DFT results

When Al substituting for Ru at the Σ3 (111)[1-10] symmetric tilt grain boundary in CsCl-type RuAl (6.49 at/nm² of solute) is calculated with r2SCAN, the minimum Al-Ru internuclear distance is 2.42 angstrom, the minimum Al-Al distance is 2.66 angstrom, the Bader partial charge on the Al solute is 1.65 e and the GB expansion along the plane normal, referenced to the clean GB is 0.23 angstrom.